- Hf₃Sb₂W₃ (space group R32, no. 155): AM05 electronic DOS in a window of about ±0.4 eV centered on the Fermi energy 0.567 states/eV per atom
- CNNbW (space group P3m1, no. 156), Ta_Nb, 25% Ta substitution: GGA-PBEsol electronic DOS in a window of about ±0.4 eV centered on the Fermi energy 0.264 states/eV per atom
- HfSe₄Ta (space group P3̄m1, no. 164): DFT-LDA electronic DOS in a window of about ±0.4 eV centered on the Fermi energy 0.353 states/eV per atom
- CSi₅ (space group Amm2, no. 38): AM05 electronic DOS in a window of about ±0.4 eV centered on the Fermi energy 0.110 states/eV per atom
- Al₃CoCuNi (space group C2, no. 5), Ge_Ni, 1 of 4 replaced: GGA-PBEsol electronic DOS in a window of about ±0.4 eV centered on the Fermi energy 0.385 states/eV per atom
- Ta5VN6 (space group P-6): r²SCAN electronic DOS in a window of about ±0.4 eV centered on the Fermi energy 0.155 states/eV per atom
- Ta3Fe (space group Fm-3m): r²SCAN electronic DOS in a window of about ±0.4 eV centered on the Fermi energy 0.777 states/eV per atom, shear modulus (VRH average) 68.61 GPa, VRH-averaged elastic modulus E 186.2 GPa, Poisson's ratio (Voigt–Reuss–Hill average) 0.357, longitudinal wave speed c_L in a polycrystal 4.449 km/s, isotropic aggregate V_S 2.100 km/s
- HfN₃Ti₂ (space group I4/mmm, no. 139), Zr_Ti, 25% Zr substitution: PW91 electronic DOS in a window of about ±0.4 eV centered on the Fermi energy 0.376 states/eV per atom
- WTiCAl (space group R3m), neutral Ti vacancy, 28-atom cell: RPBE electronic DOS in a window of about ±0.4 eV centered on the Fermi energy 0.466 states/eV per atom
- SSeTi (space group P3̄m1, no. 164): r2SCAN+rVV10 electronic DOS in a window of about ±0.4 eV centered on the Fermi energy 0.234 states/eV per atom
- OTi₂Zr (space group Cmmm, no. 65): GGA-PBE electronic DOS in a window of about ±0.4 eV centered on the Fermi energy 0.759 states/eV per atom
- NbSe₄W (space group P3̄m1, no. 164): DFT-LDA electronic DOS in a window of about ±0.4 eV centered on the Fermi energy 0.405 states/eV per atom